Ga2Al3O8 [C2/m, #12] by MACE-MPA-0 (machine-learned potential) => volume 10.1 Å^3/atom
Ga2AlP2Sb [P3m1, #156] by r2SCAN meta-GGA (remark: doubtful: the gap is so narrow that the bands may be crossed or inverted) => calculated bandgap energy 0.14 eV
Be3Hg2ZnS6 [P3m1, #156], -2.4% (0001) biaxial strain by r2SCAN meta-GGA => calculated minimum direct band gap 0.306 eV
SrCaNI [P-6m2, #187] by DFT (PBEsol) => static dielectric constant κ 15.2
Mn2NiPt9 [P-3m1], +0.8% biaxial strain in the (0001) plane by WC => magnetic moment 0.78 Bohr magnetons per atom
V3Co4Zn [R-3m, #166], keeping the Ti3Co4Zn lattice by r2SCAN meta-GGA => electronic density of states near the Fermi level (within about 0.2 eV) 0.634 states/eV per atom, spin polarisation of the electronic states near the Fermi level 95.16 %, maximum local spin moment 1.543 Bohr magnetons
Lu3ScC2F4 [Cm] by r2SCAN+D3(BJ) (remark: doubtful) => me* 0.56 m₀
ordered Ge0.25Si0.75 [P-6m2, #187], -1% (0001) biaxial strain by DFT-LDA => volume 20.0 Å^3/atom
Sc2SnSeS3 [Cm, #8] by r2SCAN meta-GGA => volume 24.6 Å^3/atom
Os3RuSe8 [R-3, #148] by DFT (PBEsol) => volume 17.4 Å^3/atom
TaV2N [C2/m, #12] by rev-vdW-DF2 => volume 12.4 Å^3/atom
Ba2Au [P-3m1, #164] by r2SCAN meta-GGA => room-temperature resistivity 35.4 micro-ohm cm
Al2BAs3 [P3m1, #156], +0.5% uniaxial strain parallel to [0001] by DFT-LDA => calculated bandgap energy 0.50 eV
PbScO2F [P21/m] by DFT (PBEsol) => calculated minimum direct band gap 3.045 eV
Rb2AuF [Cmcm, #63] by PET-MAD-S 1.6 (machine-learned potential) => volume 29.9 Å^3/atom
lanthanum yttrium oxide (LaYO3) [P-3m1, #164], -1% uniaxial strain parallel to [0001] by PET-MAD-S 1.6 (machine-learned potential) => volume 14.9 Å^3/atom